The reaction SiH3* + H* → SiH4(g) (recombinative desorption) at two neighbouring top atoms (N-SiH3 and N-H) on (0001̄) surface of GaN, hydrogen-terminated away from the reaction site (θ_H = 0.75 ML, cell area 1.05 nm²) was studied in rev-vdW-DF2//r2SCAN+rVV10 (remark: not checked against measurements), where its E_rxn to fully separated products equals 5.19 eV.
the reaction CH2NH2* → CHNH2* + H* on Si/Ti-terminated Ti5Si3(0001) was studied in rev-vdW-DF2 (remark: not checked against measurements; the program warned about an electronic state), where its surface reaction energy ΔE, each adsorbate in its own cell equals -0.73 eV.